## WMoO5 (010) surface (Amm2, no. 38), 9.3 Å thin film
r²SCAN results
near-Fermi-level density of states (DOS, window half-width ≈ 0.2 eV): 0.301 states/eV per atom

## η-AuSn4 (110) surface (Ccce, no. 68), 8.6 Å thin film
r²SCAN results
near-Fermi-level density of states (DOS, window half-width ≈ 0.2 eV): 0.441 states/eV per atom

## TiNiSi2 (Pmmn), (100) surface, 3.8 Å film
PBEsol results
near-Fermi-level density of states (DOS, window half-width ≈ 0.2 eV): 0.746 states/eV per atom

## HfTaSe2Te2 (Pm, no. 6), nanosheet, layer count 2
PBE+D3(BJ) results
near-Fermi-level density of states (DOS, window half-width ≈ 0.2 eV): 0.494 states/eV per atom